Calculated properties

crystal	case	functional	remark	isotropic ⁶⁹Ga hyperfine coupling a [MHz]	axial ⁶⁹Ga hyperfine coupling b (A∥ = a + 2b) [MHz]
hexagonal GaN	Ni in an interstitial position (Ni$_{i}$), charge +1, spin 1/2, about Cs symmetry, nucleus: Ga with 4 N at 1.93 to 1.95 Å, 3.84 Å from the atom with the most spin	PBEsol on HSE06 geometries	the isotropic part lacks core polarization	-15.3	-0.81